First-principles data

When ordered Mg₀.₅Cd₀.₅B₂ (Cm) is calculated with r2SCAN meta-GGA, the density of states N(E) averaged over approximately E_F ± 0.4 eV is 0.203 states/eV per atom and the ΔE relative to the Pmmm configuration is -2.833 meV/atom.